| Crystal | System | Functional | Remark | Result |
|---|---|---|---|---|
| short-circuited metal-ferroelectric-metal capacitor of P4mm PbTiO$_{3}$(001) with RuO$_{2}$-terminated SrRuO$_{3}$(001) as the metal | 17 cation planes thick, ending in PbO, cubic perovskite SrRuO3 strained to fit the film, abrupt single-domain model, with Ba in place of all the outermost cations at its top interface, at the bottom electrode | PBEsol with a finer k-mesh on r2SCAN+rVV10 geometries | the same calculation in r2SCAN+rVV10 missed its lab check; carriers spilled into the film in r2SCAN+rVV10, so barriers and fields reflect a pinned band edge, not the interface; sensitive to spin; a band edge is near the Fermi level in r2SCAN+rVV10, so carriers may spill into the film; includes any change in the interface's bonding | change in the electron barrier on polarization switching (pointing away from the electrode minus toward it) 0.90 eV |
| W | Ir substitutional | DFT-r2SCAN | the same calculation in PBEsol missed its lab check | isotropic principal value of the elastic dipole (positive if it expands the crystal) -2.7 eV |
| Cl-terminated Si(001)-(2×1) | reaction SiH4(g) + Cl* → H* + SiH3Cl(g) (exchange with a surface group; the two bonds swap partners) at a surface Si atom, surface supercell of 2.36 nm² | transition-state theory on ωB97M-V//r2SCAN+rVV10 with a CCSD(T) cluster correction | not checked against measurements | log10 of the rate of crossing the barrier in s⁻¹ (from the gas at 1 Torr, per free site, 400 °C) -9.3; log10 of the rate of crossing the barrier in s⁻¹ (from the gas at 1 Torr, per free site, 600 °C) -6.4; log10 of the rate of crossing the barrier in s⁻¹ (from the gas at 1 Torr, per free site, 800 °C) -4.6; log10 of the rate of crossing the barrier in s⁻¹ (from the gas at 1 Torr, per free site, 1000 °C) -3.3 |
| free-standing (011) slab of polar orthorhombic (Pca21) Hf$_{0.5}$Zr$_{0.5}$O$_{2}$ with 8 cation layers | polar axis along c, alternating Hf and Zr planes, clean surfaces labeled by the as-cut polarization | one-shot HSE06 on r2SCAN+rVV10 orbitals and geometries | not checked against measurements; the film left that phase as it relaxed, and what it became depends on the search | excess energy per surface area (mean of both faces, relative to the crystal) 1.248 J/m²; energy relative to the bulk monoclinic (P21/c) phase 431.0 meV per cation |
| reaction IrClBr(g) → IrCl(g) + Br(g) | - | B2GP-PLYP-D3(BJ)//ωB97X-D3(BJ) | not checked against measurements; includes a large, rough spin-orbit shift | bond dissociation energy at 0 K 3.42 eV |
| gaseous CoH2Cl⁺ | quartet, rearranged, cation of: chlorodihydridocobalt | ωB97X-D3(BJ) | - | Hirshfeld charge on the Co atom 0.78 e; Hirshfeld charge on each H atom 0.12 e; Hirshfeld charge on the Cl atom -0.02 e; Hirshfeld spin population on the Co atom 2.69; Hirshfeld spin population on each H atom 0.01; Hirshfeld spin population on the Cl atom 0.29 |
| gaseous Hf(MeCp)Me(OMe)⁺ | singlet, cation of: methoxo(methyl)(methylcyclopentadienyl)hafnium | ωB97X-D3(BJ) | - | zero-point energy 5.165 eV |
| amorphous In-Ga-Zn-O (In:Ga:Zn = 1:4:1) | O atom (bonded to 3 Ga; 3.17 Å from the defect) at an O vacancy (charge +2; the missing O was bonded to 1 In and 2 Ga; nearest metals In at 2.2 Å, Ga at 2.7 Å, Ga at 2.8 Å, In at 3.3 Å and Ga at 3.5 Å) | DFT-r2SCAN | not checked against measurements; a learned potential made the glass; without the cell's charged background, about 0.2 eV higher per unit of positive charge; with the core hole its sign may differ | initial-state O 1s binding-energy shift (relative to its element's mean in the defect-free film) 0.18 eV; initial-state O 1s binding-energy shift (relative to the same atom without the defect) 0.07 eV |
| O$_{2}$ on the bare platinum (111) surface | molecular adsorption, coverage 0.94 nm⁻² | r2SCAN+rVV10 | the program warned about an electronic state | shortest bond from adsorbate O to surface Pt 2.00 Å; largest change in O-O bond length on adsorption 0.184 Å |
| Al–Y co-doped polar o-phase ZrO$_{2}$ (Pca2_1) with Al on 6.25% and Y on 6.25% of cation sites, compensated by vacancies on 3.12% of O sites | at zero stress, single quasirandom Zr$_{28}$Al$_{2}$Y$_{2}$O$_{62}$ supercell without domain walls, tensor axes: 1 long axis, 3 along P (P = 0 in fluorite) | DFT-HSE06 | not checked against measurements; a more distorted form of the stress-free polar phase is lower | elastic constant C44 74 GPa; elastic constant C55 45 GPa; elastic constant C66 92 GPa |
| gas-phase reaction ScCp2(OtBu) → ScCp2 + OtBu | - | a collision-limit estimate on PBE0-D3(BJ) | not checked against measurements | log10 of an upper bound on the high-pressure rate constant in s⁻¹ (200 °C) -27.0; log10 of an upper bound on the high-pressure rate constant in s⁻¹ (300 °C) -18.8; log10 of an upper bound on the high-pressure rate constant in s⁻¹ (400 °C) -13.1 |
| AlH(CH$_{3}$)(ads) → Al(CH$_{3}$)(ads) + H(ads) on CoAl(110) with mixed Al/Co termination | - | harmonic transition-state theory on RPBE//rev-vdW-DF2 | - | log10 of the backward rate constant in s⁻¹ (300 °C, per site at unit coverages) 12.0 |
| bare TiN(100) | MoO2Cl2 adsorbed on a full inhibitor layer of pivalic acid (bound by tBuCOOH → C5H9O2* + ½ H2; 3.9 per nm²), less one molecule per cell,, 1.78 nm² cell | transition-state theory on rev-vdW-DF2//r2SCAN+rVV10 | not checked against measurements; it binds more strongly between the inhibitors; the adsorbed precursor is ionized, so this holds only at about one per cell; with estimated vibrations | Arrhenius activation energy of molecular desorption (400 °C) 0.46 eV; log10 of the rate constant of molecular desorption in s⁻¹ (250 °C) 12.0; log10 of the rate constant of molecular desorption in s⁻¹ (400 °C) 13.0 |
| single Ta vacancy at the mixed Si/Ta-terminated Ta$_{2}$Si(101) surface (CuAl$_{2}$ type) | most stable bulk-truncated termination | DFT-r2SCAN | not checked against measurements; uses lower magnetic states in which it wasn't relaxed; this ideal face wouldn't be stable in equilibrium | effective formation energy (against the bulk, stoichiometric crystal at 300 °C) 0.10 eV |
| amorphous SiO$_{2}$ with 4.1 F atoms/nm² | C atom (in CH3; bonded to 3 H, and to Si of the surface) of reacted AlMe2Cl (split into CH3AlCl (on O) and CH3 (on Si)), surface concentration Γ = 0.69 nm⁻² | PBEsol ΔSCF on r2SCAN+rVV10 geometries | its lab check passed, but had no case like this; one small patch, and a learned potential made the glass; the surface is metastable, as it has a lower form; other products may be lower | core-level C 1s binding energy (from the vacuum level of the adsorbate-free surface, calibrated to one measured line) 290.55 eV |
| gas-phase reaction SeMe(NHtBu) → SeMe + NHtBu | - | a collision-limit estimate on PBE0-D3(BJ) | not checked against measurements | log10 of an upper bound on the high-pressure rate constant in s⁻¹ (200 °C) -5.2; log10 of an upper bound on the high-pressure rate constant in s⁻¹ (300 °C) -1.0; log10 of an upper bound on the high-pressure rate constant in s⁻¹ (400 °C) 2.0 |